DFT results

- mu-Fe7Mo6, vanadium substitutional on Mo (15-fold site), with 16.7% vanadium: LDA a 4.631 angstrom, c-axis lattice parameter 25.08 angstrom, ⟨d_NN⟩ (dopant site, 15-fold coordination) 2.762 angstrom, per-atom volume change ΔV/V_0 -1.278 %
- S4 V1 W1 (P-6m2), As(S) defect (next to 3 V), with 6.25% arsenic: PBE+D3(BJ) a 3.148 angstrom, c-axis lattice parameter 11.85 angstrom, ⟨d_NN⟩ (dopant site, 3-fold coordination) 2.503 angstrom, per-atom volume change ΔV/V_0 0.198 %
- wolframite-type ZnWO4, N(O) defect (3-fold site), with 12.5% nitrogen: r2SCAN a 4.690 angstrom, lattice parameter b 5.742 angstrom, c-axis lattice parameter 4.950 angstrom, ⟨d_NN⟩ (dopant site, 3-fold coordination) 2.048 angstrom, per-atom volume change ΔV/V_0 1.406 %
- Mg1 O3 Zn2 (P6_3mc): PBE a 3.292 angstrom, c-axis lattice parameter 15.71 angstrom
- Hf1 Nb1 S4 (P2/m): PBE+D3(BJ) a 5.725 angstrom, lattice parameter b 3.440 angstrom, c-axis lattice parameter 5.995 angstrom, density ρ 5.621 g/cm3, average nearest-neighbor distance 2.484 angstrom, cell angle beta (conventional cell) 90.16 deg
- Hg1 Te1, (110) surface slab, ~7 Å thick: PBE a 4.699 angstrom, lattice parameter b 6.645 angstrom, average nearest-neighbor distance 2.827 angstrom, out-of-plane distance between the outermost atoms 5.070 angstrom
- As3 Ga2 In2 Sb1 (R3m): PBEsol a 4.238 angstrom, c-axis lattice parameter 41.55 angstrom, density ρ 5.516 g/cm3, average nearest-neighbor distance 2.535 angstrom, minimum interatomic distance 2.453 angstrom
- Ge1 O4 Si1 (Pmn2_1), N(O) defect (next to 1 Ge and 2 Si), with 12.5% nitrogen: PBEsol a 2.810 angstrom, lattice parameter b 8.679 angstrom, c-axis lattice parameter 4.317 angstrom, ⟨d_NN⟩ (dopant site, 3-fold coordination) 1.858 angstrom, per-atom volume change ΔV/V_0 1.630 %
- Tl2SiF6 (Fm-3m), Zn substituting for Tl, 1 in 8: PBEsol a 8.428 angstrom, ⟨d_NN⟩ (dopant site, 12-fold coordination) 2.911 angstrom, per-atom volume change ΔV/V_0 0.990 %
- RuFe2Pt (P4/mmm), Au substituting for Ru, 1 in 8: PBEsol a 3.829 angstrom, c-axis lattice parameter 3.517 angstrom, ⟨d_NN⟩ (dopant site, 12-fold coordination) 2.687 angstrom, per-atom volume change ΔV/V_0 1.164 %
- Ga3 In3 P2 Sb4 (P2): PBE a 6.170 angstrom, lattice parameter b 6.230 angstrom, c-axis lattice parameter 9.785 angstrom
- Ga1 In1 Se2 (R3m): PBE+D3(BJ) a 3.893 angstrom, c-axis lattice parameter 24.37 angstrom
- TiGeN2O (Cc): PBEsol a 9.798 angstrom, lattice parameter b 6.001 angstrom, c-axis lattice parameter 5.241 angstrom, density ρ 3.546 g/cm3, average nearest-neighbor distance 1.802 angstrom, cell angle beta (conventional cell) 90.03 deg
- Pt3S2Se4 (Cm): LDA a 11.32 angstrom, lattice parameter b 3.679 angstrom, c-axis lattice parameter 7.901 angstrom, density ρ 9.745 g/cm3, average nearest-neighbor distance 2.437 angstrom, cell angle beta (conventional cell) 92.09 deg
- Co (Fm-3m): PBE a 3.514 angstrom; vs measured: a = 3.55 Å (β, fcc)
- Hg2 Mg1 S6 Zn3 (Cm), Ga(Zn) defect (site 3 of 3), 1 out of 6: PBE a 21.01 angstrom, lattice parameter b 3.993 angstrom, c-axis lattice parameter 6.605 angstrom, ⟨d_NN⟩ (dopant site, 4-fold coordination) 2.352 angstrom, per-atom volume change ΔV/V_0 1.784 %
- Sc2AlN3 (P-3m1), Si substituting for N (next to 3 Al and 3 Sc), 16.7% Si: PBEsol a 3.081 angstrom, c-axis lattice parameter 8.313 angstrom, ⟨d_NN⟩ (dopant site, 6-fold coordination) 2.768 angstrom, per-atom volume change ΔV/V_0 11.25 %
- Mo2 W1 (Fmmm): PBEsol a 3.137 angstrom, lattice parameter b 4.445 angstrom, c-axis lattice parameter 13.30 angstrom, density ρ 13.46 g/cm3, average nearest-neighbor distance 2.711 angstrom, minimum interatomic distance 2.708 angstrom
- MnGa2S4, Fe substituting for Mn in a sheet, 1 in 4: PBE a 3.713 angstrom, out-of-plane distance between the outermost atoms 9.185 angstrom, ⟨d_NN⟩ (dopant site, 4-fold coordination) 2.286 angstrom, areal strain based on area per atom -1.031 %
- Al1 Ga1 N2 (P3m1), Mn(Al) defect (site 2 of 3), 1 out of 12: r2SCAN a 3.158 angstrom, c-axis lattice parameter 15.24 angstrom, ⟨d_NN⟩ (dopant site, 4-fold coordination) 1.972 angstrom, per-atom volume change ΔV/V_0 0.574 %
- K2 Nb1 O6 Sb1 (P4/mmm), W(Nb) defect, 1 out of 4: PBEsol a 3.992 angstrom, c-axis lattice parameter 7.991 angstrom, ⟨d_NN⟩ (dopant site, 6-fold coordination) 1.936 angstrom, per-atom volume change ΔV/V_0 0.871 %
- C2 Hf1 Ta1 (R-3m), B(C) defect, 1 out of 14: PBE a 3.224 angstrom, c-axis lattice parameter 15.87 angstrom, ⟨d_NN⟩ (dopant site, 6-fold coordination) 2.303 angstrom, per-atom volume change ΔV/V_0 0.654 %
- Si2CGe (P-4m2): PBEsol a 3.424 angstrom, c-axis lattice parameter 5.080 angstrom
- WMo3 (R-3m): PBE a 8.950 angstrom, c-axis lattice parameter 2.743 angstrom, density ρ 12.35 g/cm3, average nearest-neighbor distance 2.741 angstrom, minimum interatomic distance 2.741 angstrom
- Ba2 La1 Nb1 O6 (C2/m), F(O) defect (3-fold site), 1 out of 18: PBE a 10.63 angstrom, lattice parameter b 6.136 angstrom, c-axis lattice parameter 6.202 angstrom, mean shortest interatomic distance from the doping site 2.303 angstrom, per-atom volume change ΔV/V_0 0.774 %
- Cd1 O3 Zr1 (R3c): PBEsol a 5.552 angstrom, c-axis lattice parameter 14.50 angstrom
- Mo4 S4 Se3 Te1 (Pm), Nb(Mo) defect (next to 5 S and 1 Se), with 25% niobium: r2SCAN+D3(BJ) a 5.721 angstrom, lattice parameter b 3.312 angstrom, c-axis lattice parameter 12.66 angstrom, ⟨d_NN⟩ (dopant site, 6-fold coordination) 2.477 angstrom, per-atom volume change ΔV/V_0 1.325 %
- Sn2SSeTe2 (P3m1), I substituting for Te (site 1 of 2), 1 in 8: PBE+D3(BJ) a 3.944 angstrom, c-axis lattice parameter 12.32 angstrom, ⟨d_NN⟩ (dopant site, 3-fold coordination) 3.103 angstrom, per-atom volume change ΔV/V_0 1.298 %
- Cu (Fm-3m), Al substituting for Cu, 1 in 27: PBEsol a 3.577 angstrom, ⟨d_NN⟩ (dopant site, 12-fold coordination) 2.540 angstrom, per-atom volume change ΔV/V_0 0.760 %
- SnGe (P-6m2): LDA a 4.259 angstrom, c-axis lattice parameter 7.031 angstrom, density ρ 5.752 g/cm3, average nearest-neighbor distance 2.536 angstrom, shortest distance between non-H atoms 2.457 angstrom
- Al1 As1 Ga1 Sb1 (Pm), Ge(Ga) defect (site 2 of 2), with 25% germanium: r2SCAN a 6.895 angstrom, lattice parameter b 4.189 angstrom, c-axis lattice parameter 7.249 angstrom, ⟨d_NN⟩ (dopant site, 4-fold coordination) 2.614 angstrom, per-atom volume change ΔV/V_0 1.031 %
- Nb2CN (P-6m2): r2SCAN a 3.004 angstrom, c-axis lattice parameter 5.720 angstrom